DFT results

Calculations on Ba3Ni4Ga2 (C2/m) with r2SCAN yield an electric field gradient V_zz at Ga of 9.92 ×10²¹ V/m², an EFG asymmetry (Ga) of 0.30, a Ga quadrupolar coupling magnitude of 41.0 MHz and a highest-frequency Ga NQR line of 20.8 MHz.

With r²SCAN+rVV10, we obtain for C7H3AsF8N4S3 (P-1) an electric field gradient V_zz at As of 1.13 ×10²¹ V/m², an EFG asymmetry (As) of 0.79, an As quadrupolar coupling magnitude of 8.47 MHz and a highest-frequency As NQR line of 4.66 MHz.

Calculations on Y2Cu3Al (P63/mmc) with r2SCAN yield an electric field gradient V_zz at Y of 0.34 ×10²¹ V/m², an EFG asymmetry (Y) of 0.00, an electric field gradient V_zz at Cu of -0.87 ×10²¹ V/m², an EFG asymmetry (Cu) of 0.43, a Cu quadrupolar coupling magnitude of 4.63 MHz and a highest-frequency Cu NQR line of 2.38 MHz.

Calculations on VCoRhZn (P4mm) with r2SCAN yield an electric field gradient V_zz at V of 1.93 ×10²¹ V/m², an EFG asymmetry (V) of 0.20, a V quadrupolar coupling magnitude of 2.43 MHz, a highest-frequency V NQR line of 0.518 MHz, an electric field gradient V_zz at Co of 0.37 ×10²¹ V/m² and an EFG asymmetry (Co) of 0.21.

Calculations on Fe3Ni2Rh2 (C2/m) with r2SCAN yield an electric field gradient V_zz at Ni of -1.20 ×10²¹ V/m², an EFG asymmetry (Ni) of 0.52, a Ni quadrupolar coupling magnitude of 4.69 MHz, a highest-frequency Ni NQR line of 2.45 MHz, an electric field gradient V_zz at Rh of 0.96 ×10²¹ V/m² and an EFG asymmetry (Rh) of 0.82.

With r2SCAN, we obtain for Zr3NiIr2GaAl2 (Amm2) an electric field gradient V_zz at Ni of 2.82 ×10²¹ V/m², an EFG asymmetry (Ni) of 0.30, a Ni quadrupolar coupling magnitude of 11.1 MHz, a highest-frequency Ni NQR line of 5.62 MHz, an electric field gradient V_zz at Ga of 2.75 ×10²¹ V/m² and an EFG asymmetry (Ga) of 0.79.

With r2SCAN, we obtain for Y2Ru2Zn (C2/c) an electric field gradient V_zz at Y of 7.09 ×10²¹ V/m², an EFG asymmetry (Y) of 0.62, an electric field gradient V_zz at Ru of 5.33 ×10²¹ V/m², an EFG asymmetry (Ru) of 0.75, a Ru quadrupolar coupling magnitude of 59.3 MHz and a highest-frequency Ru NQR line of 16.3 MHz.

Calculations on NiCo2AsO6 (R3) with r²SCAN+U yield an electric field gradient V_zz at Ni of 0.174 ×10²¹ V/m², an EFG asymmetry (Ni) of 0.00, a Ni quadrupolar coupling magnitude of 0.683 MHz, a highest-frequency Ni NQR line of 0.342 MHz, an electric field gradient V_zz at As of 1.42 ×10²¹ V/m² and an EFG asymmetry (As) of 0.00.